When Rh$_5$Ni$_3$ in I$\bar{4}$m2 is calculated with PBEsol+DMFT, the largest screened d-shell local moment in the paramagnetic phase is 0.267 Bohr magnetons, the largest instantaneous d-shell moment m$_{inst}$ is 1.295 Bohr magnetons and the mass enhancement m*/m is 1.519.
We ran PBEsol+DMFT on V4W3 in I4/mmm (+3.6% shear strain between [110] and [001]) and found that its largest screened d-shell local moment in the paramagnetic phase is 0.203 Bohr magnetons, its largest instantaneous d-shell moment m$_{inst}$ is 1.847 Bohr magnetons and its mass enhancement m*/m is 1.185.
We ran PBEsol+DMFT on YCoZn4 in F-43m (at 5 GPa) and found that its largest screened d-shell local moment in the paramagnetic phase is 0.030 Bohr magnetons and its largest instantaneous d-shell moment m$_{inst}$ is 1.404 Bohr magnetons.
When Ti$_2$ZrMoS$_8$ in P2/m (-1.5% strain applied along the [100] axis) is calculated with PBEsol+DMFT, the largest screened d-shell local moment in the paramagnetic phase is 0.688 Bohr magnetons, the largest instantaneous d-shell moment m$_{inst}$ is 1.921 Bohr magnetons and the mass enhancement m*/m is 1.461.
When LiTiPtGa in F$\bar{4}$3m is calculated with PBEsol+DMFT, the largest screened d-shell local moment in the paramagnetic phase is 0.062 Bohr magnetons and the largest instantaneous d-shell moment m$_{inst}$ is 1.618 Bohr magnetons.
When Sc3Fe2Mn6Ni in R-3m is calculated with PBEsol+DMFT, the largest screened d-shell local moment in the paramagnetic phase is 0.857 Bohr magnetons, the largest instantaneous d-shell moment m$_{inst}$ is 2.177 Bohr magnetons and the mass enhancement m*/m is 1.864.
We ran PBEsol+DMFT on CuS$_2$C$_2$O$_6$F$_6$ in P$\bar{1}$ (-1.5% strain applied along the [010] axis) and found that its largest screened d-shell local moment in the paramagnetic phase is 0.953 Bohr magnetons and its largest instantaneous d-shell moment m$_{inst}$ is 0.982 Bohr magnetons.
When Co$_7$Pt in P$\bar{6}$m2 is calculated with PBEsol+DMFT, the largest screened d-shell local moment in the paramagnetic phase is 0.933 Bohr magnetons, the largest instantaneous d-shell moment m$_{inst}$ is 1.679 Bohr magnetons and the mass enhancement m*/m is 2.284.
When Nb$_4$Mn$_3$Fe in Pmmm (under biaxial strain of -0.8% in the (010) plane) is calculated with PBEsol+DMFT, the largest screened d-shell local moment in the paramagnetic phase is 0.766 Bohr magnetons, the largest instantaneous d-shell moment m$_{inst}$ is 1.844 Bohr magnetons and the mass enhancement m*/m is 1.621.
When V$_3$Mn$_2$ReCo$_3$Pt$_3$ in P$\bar{1}$ (under biaxial strain of +0.75% in the (100) plane) is calculated with PBEsol+DMFT, the largest screened d-shell local moment in the paramagnetic phase is 1.926 Bohr magnetons and the largest instantaneous d-shell moment m$_{inst}$ is 2.679 Bohr magnetons.
When CrRh$_2$Te$_4$ in C2/m is calculated with PBEsol+DMFT, the largest screened d-shell local moment in the paramagnetic phase is 3.513 Bohr magnetons and the largest instantaneous d-shell moment m$_{inst}$ is 3.726 Bohr magnetons.
We ran PBEsol+DMFT on MgMn$_6$Se$_5$Te$_2$ in R3m (at the lattice parameters of MgZn$_6$Se$_5$Te$_2$) and found that its largest screened d-shell local moment in the paramagnetic phase is 4.776 Bohr magnetons and its largest instantaneous d-shell moment m$_{inst}$ is 4.800 Bohr magnetons.
We ran PBEsol+DMFT on Co$_2$BiCu$_2$In in P3m1 and found that its largest screened d-shell local moment in the paramagnetic phase is 0.597 Bohr magnetons, its largest instantaneous d-shell moment m$_{inst}$ is 1.454 Bohr magnetons and its mass enhancement m*/m is 1.727.
We ran PBEsol+DMFT on ZrFe$_2$Ge in Fm$\bar{3}$m and found that its largest screened d-shell local moment in the paramagnetic phase is 0.112 Bohr magnetons and its largest instantaneous d-shell moment m$_{inst}$ is 1.666 Bohr magnetons.
We ran PBEsol+DMFT on Hf$_3$Zr$_3$CoBi$_2$ in P$\bar{6}$2m and found that its largest screened d-shell local moment in the paramagnetic phase is 0.115 Bohr magnetons, its largest instantaneous d-shell moment m$_{inst}$ is 1.450 Bohr magnetons and its mass enhancement m*/m is 1.053.
We ran PBEsol+DMFT on Ta6PdPt in Pm-3 (-0.8% uniaxial strain along [111]) and found that its largest screened d-shell local moment in the paramagnetic phase is 0.025 Bohr magnetons, its largest instantaneous d-shell moment m$_{inst}$ is 0.888 Bohr magnetons and its mass enhancement m*/m is 1.004.